[r²SCAN+rVV10] In3Cd2Li3 in R3m, #160: ΔE_f = -0.2 eV/atom
[r²SCAN] Sr4NaGe3 in I4/mcm, #140: ΔE_f = -0.6 eV/atom
[r²SCAN+rVV10] ZnNd4Te3 in Cmmm, #65: ΔE_f = -1.4 eV/atom
[r²SCAN] Y3SbSe2 in P-3m1, #164: ΔE_f = -1.8 eV/atom
[r²SCAN] BaGe6N8 in Imm2, #44, spin polarisation off: ΔE_f = -0.4 eV/atom
[r²SCAN+rVV10] Ir3Ni in I4/mmm, #139: ΔE_f = 0.0 eV/atom
[r²SCAN+rVV10] olivine magnesium orthogermanate: ΔE_f = -2.6 eV/atom
[r²SCAN] Na3Ag2In9 in Immm: ΔE_f = -0.2 eV/atom
[r²SCAN+rVV10] RhNi2Ta in I4/mmm, #139: ΔE_f = -0.4 eV/atom
[r²SCAN] GaNbScC in P6_3mc, #186: ΔE_f = -0.7 eV/atom
[r²SCAN+U] Co6P7O24 in P2_1/m, #11: ΔE_f = -2.1 eV/atom
[HSE] ScYSrTe4 in P2/m, #10: ΔE_f = -1.7 eV/atom